crystal; space group; case; expt.; functional; remark; net spin moment [Bohr magnetons per atom]
Na2Bi2Fe2O7; P-3m1; -; -; r2SCAN; -; 0.0
half-Heusler MnPtSn; -; -; saturation moment per atom 1.17 μB (ground state); LAK; -; 1.2
rock-salt CrN; Fm-3m; -; -; revPBE; not the ground state; 1.3
HfVSe4; Cmmm; ε = +3% along [100], all other strain components zero; -; HSE06; -; 0.2
Cr2Sb2Al2O9; Pbam; -; -; PBE+U; -; 0.0
MnAg; R-3m; lattice fixed to that of MnCu; -; LDA (VWN); -; 0.0
Co3ZnCr2O8; C2; -; -; r2SCAN; -; 0.0
CoPtCu6; P-6m2; -; -; r²SCAN+rVV10; -; 0.2
YCrAsS; P4/nmm; lattice fixed to that of LaCrAsS; -; PBE; -; 0.0
MnSb2F12; -; 2D sheet, +1.5% in-plane uniaxial strain perpendicular to the shortest lattice vector, other dimensions fixed; -; PBEsol; -; 0.3
FeCrO3; R32; -; -; r2SCAN; -; 0.0
MnTiCl6; -; 2D sheet, +2.4% in-plane biaxial strain; -; PBE; -; 0.6